First-principles data

Q: What does transition-state theory on rev-vdW-DF2//r2SCAN+rVV10 give for the reaction O-SiHCl2* + H2O2 → O-SiHCl(OOH)* + HCl (co-reactant's ligand exchange; following O-H* + SiHCl3 → O-SiHCl2* + HCl; the grafted Si is bonded to one O of the surface) on α-cristobalite SiO2(101) slab with 4.9 single Si–OH groups per square nanometer of surface (simulation box cross-sectional area: 1.63 nm2) (remark: r2SCAN+rVV10 missed its lab check on barriers; a higher saddle may lie on the way)?
A: The log10 of the rate constant of crossing the barrier in s⁻¹ (from the adsorbed state, 300 °C) is 6.8 and the log10 of the rate constant of crossing the barrier in s⁻¹ (from the adsorbed state, 400 °C) is 7.4.